First-principles data

Calculations on the V_N[0] defect (next to 4 Hf and 2 Ti) in HfZrTi₂N₄ (space group P4/mmm) (cell size N_atoms = 32) with r²SCAN+SOC yield a mean density of states in a window of roughly ±0.4 eV centred on EF of 0.428 states/eV per atom.
With HSE06, we obtain for the Hg_Ag defect (site 2 of 4) in silver vanadium trioxide (space group P1) (1 out of 8) a calculated widest gap in the density of states around EF of 1.238 eV, a calculated energy gap between occupied and unoccupied states of 0.859 eV, a total magnetization of the cell of 1 μ_B and a max. atomic spin moment ms of 0.325 μ_B.
Calculations on CsKNa₂Se₂ (space group P4mm) with HSE06 yield a directional harmonic mean hole mass ⟨1/mh*⟩⁻¹ of 1.143 m_e.
With LDA, we obtain for WMoS3Se (space group C2/m) a directional harmonic mean hole mass ⟨1/mh*⟩⁻¹ of 0.792 m_e.